Formula  Theory  Bulk elastic modulus [GPa]
kesterite Cu₂BeSnS₄  r2SCAN  82